Simulation summary

| crystal | symmetry | theory | result |
|---|---|---|---|
| mercury bromide HgBr2 | Cmc2_1, #36 | r2SCAN+rVV10 shifted to the HSE06 gap | photon energy hν at the 1 per micron onset of direct absorption 3.67 eV; computed optical absorption onset relative to E_g 0.36 eV; photon energy hν at the 10 per micron onset of direct absorption 4.15 eV; α at 589 nm (direct transitions only) 0.00 per μm; limiting efficiency of a 0.5-micrometre-thick solar cell based on the direct absorption spectrum 1.0 % |
| intermetallic TiNiRuGa | F-43m, #216 | r²SCAN | mean Bader atomic volume of titanium 9.2 Å3; mean Bader atomic volume of nickel 13.2 Å3; mean Bader atomic volume of ruthenium 18.3 Å3; mean Bader atomic volume of gallium 12.5 Å3 |
| intermetallic Sc2IrIn | P4/mmm, #123 | r²SCAN | ρλ product along the least favorable axis 18.5 ×10⁻¹⁶ Ω m² |
| Mg2MoO4(SeO3) | P21 | r²SCAN | elastic constant C11 117 GPa; elastic constant C12 33.7 GPa; elastic constant C13 46.7 GPa; elastic constant C22 59.0 GPa; elastic constant C23 40.3 GPa; elastic constant C33 120 GPa |